Simulation summary

amorphous Ga-Zn-O with Ga:Zn = 5:1, O atom (bonded to 3 Ga; 3.19 Å from the defect) at two interstitial H from a split H2 (charge 0; as one H on metal and a hydroxyl; the metals nearest to either H are Ga at 1.6 Å, Ga at 2.4 Å, Ga at 2.5 Å, Zn at 2.8 Å and Ga at 3.0 Å) by HSE06 on r²SCAN geometries (remark: such values missed their lab check; a learned potential made the glass) → quadrupole coupling C_Q of ¹⁷O 6.03 MHz
aluminum on the silicon site near the interface of SiO2 on polar-face Al0.25Ga0.75N, 5.7 Å deep in a-SiO2 on N-face Al0.25Ga0.75N (000-1), interface 2, 4 O neighbours by r²SCAN (remark: one site in one model; shallow levels aren't counted) → stable charge with the Fermi level at the VBM of Al0.25Ga0.75N 0.00 e, stable charge with the Fermi level at the CBM of Al0.25Ga0.75N -1 e